When trigonal ZrSeTe (No. 156) is calculated with PBE+D3(BJ), the DOS near E$_{F}$ (about ±0.2 eV) is 0.258 states/eV per atom and the average Fermi velocity is 4.199 10⁵ m/s.

When a (001)-oriented surface of orthorhombic titanium monoboride (No. 62) (4.5-Å-thick slab) is calculated with revPBE, the DOS near E$_{F}$ (about ±0.2 eV) is 0.992 states/eV per atom.

When the (010) surface of SnGe3Te4 (Cm) (10.6 Å film) is calculated with MS2, the conduction band minimum below the vacuum level is 4.3 eV.

We ran LDA on Se substituting for As in Al2PAs (R3m) (under +1.5% of biaxial strain in the (0001) plane ({111} on the underlying cubic axes), 1 in 7) and found that its ΔE$_{sub}$ is 0.2 eV.

We ran optB88-vdW on neutral interstitial H in tetragonal Ba$_{2}$TiNbO$_{6}$ (No. 123) (30-atom supercell, referenced to the pure elements) (remark: doubtful: it includes the strain energy of another functional's geometry) and found that its formation energy is 1.7 eV.

We ran PBE on a neutral S vacancy (site 4 of 4) in TaW3S8 (Pmm2) (24-atom cell, from the pure elements) (remark: doubtful: it includes the strain energy of another functional's geometry) and found that its formation energy is 3.1 eV.

When In substituting for Ge in β-Ge3N4 (P63/m) (1 in 12) is calculated with PET-OMat-S (machine-learned potential), the ΔE$_{sub}$ is 2.3 eV.

When a (11-20)-oriented surface of rhombohedral ordered CsBr$_{0.5}$Cl$_{0.5}$ (No. 166) (5.0-Å-thick slab) is calculated with MACE-MPA-0 (machine-learned potential), the E$_{surf}$ is 0.2 J m⁻².

We ran HSE06 on Hg substituting for In in In2MnFeO6 (P-6m2) (1 in 6) (remark: not the ground state) and found that its net spin magnetic moment per cell is 26 μB and its largest atomic spin magnetic moment is 3.894 μB.

When tetragonal MnCoPd$_{3}$Pt$_{3}$ (No. 115) is calculated with PBE, the DOS near E$_{F}$ (about ±0.4 eV) is 1.119 states/eV per atom, the spin polarization P close to the Fermi level is -26.42 % and the largest atomic spin magnetic moment is 3.635 μB.

We ran PBEsol on the (100) surface of γ''-NbNi3 (I4/mmm) (3.6 Å film) and found that its mean nearest-neighbor separation is 2.416 Å, its distance between the top and bottom atomic planes of the slab is 1.690 Å and its shortest interatomic distance is 2.406 Å.

When Fe2PdPt5 (Fmmm) is calculated with EAM (force field), the volume per atom is 14 Å³ per atom.